A surface W atom (bonded to 14 W; 2.2 Å below the surface's top heavy atom; one of 16 alike) of adsorbate-free W(110) was studied in RPBE ΔSCF on r²SCAN+rVV10 geometries (remark: its lab check passed, but had no case like this), where its W 4f7/2 core-level binding energy relative to E$_F$ (calibrated against one experimental peak) equals 31.40 eV and its tungsten 4f7/2 core-electron binding energy shift (ΔCEBE) from the same level in the substrate equals 0.01 eV.